[DFT-HSE06] Ag₃Zn [I4/mmm]: DOS within ~0.2 eV of EF = 0.238 states/eV per atom, ⟨vF⟩ = 15.27 10⁵ m/s
[WC] BaInZn₂Ge [Imm2]: DOS within ~0.2 eV of EF = 0.274 states/eV per atom
[DFT-r2SCAN] YZrIr₂Al [I-4m2]: DOS within ~0.2 eV of EF = 0.713 states/eV per atom
[DFT-r2SCAN] Hf₂NbC₃ [P-3m1], uniaxial [0001] strain of +1.6%: DOS within ~0.2 eV of EF = 0.249 states/eV per atom, strain energy per atom = 4.695 meV per atom, uniaxial stress (tension positive) = 7.585 GPa
[DFT (LDA)] Mg₃Co₂Cu [Cmmm]: DOS within ~0.2 eV of EF = 0.735 states/eV per atom
[DFT-PBEsol] Ag₃AuInSn [P3m1]: DOS within ~0.2 eV of EF = 0.342 states/eV per atom, orientationally averaged unscreened plasma frequency = 6.834 eV, unscreened plasma energy in the basal plane = 7.089 eV, ωp ∥ c = 6.293 eV, direction-averaged ρλ = 10.88 10⁻¹⁶ Ω m², in-plane ρλ product = 10.23 10⁻¹⁶ Ω m²
[DFT-PBEsol] In₄GaPSb₄ [R3m]: DOS within ~0.2 eV of EF = 0.049 states/eV per atom, isotropic shear modulus μ (Hill approximation) = 22.89 GPa, Hill-averaged Young's modulus = 59.13 GPa, elastic tensor component C11 = 80.29 GPa, elastic tensor component C12 = 32.29 GPa, elastic tensor component C13 = 27.39 GPa
[r2SCAN+rVV10] TaNi₆Cu [P-6m2]: DOS within ~0.2 eV of EF = 0.939 states/eV per atom
[HSE03] Nb₆PdGa [Pm-3]: DOS within ~0.2 eV of EF = 1.368 states/eV per atom
[SCAN+rVV10] Ta₂Se [P4/nmm]: DOS within ~0.2 eV of EF = 0.604 states/eV per atom
[DFT-r2SCAN] Ta₃Hg [Pm-3n]: DOS within ~0.2 eV of EF = 1.530 states/eV per atom
[OFR2] TiCuAl4 [I4/mmm]: DOS within ~0.2 eV of EF = 0.883 states/eV per atom